First-principles data

1. Sc₅GeTe₄ (I4/m, no. 87): DFT (PBEsol) volume 24 Å³/atom
2. Ru7RhNi2 (P3m1): PET-OMat-S (machine-learned potential) volume 13 Å³/atom